Simulation summary

| Formula | Space group | System | Functional | E_strained − E_unstrained [meV/atom] | avg. in-plane stress (+ = tension) [GPa] |
|---|---|---|---|---|---|
| ordered LiTa0.5Nb0.5O3 | R3, No. 146 | +1.5% isotropic strain within the (10-10) plane | PBEsol | 1.838 | 2.068 |
| VCoSi | F-43m | +2% biaxial strain in the (001) plane | LDA | 11.96 | 7.480 |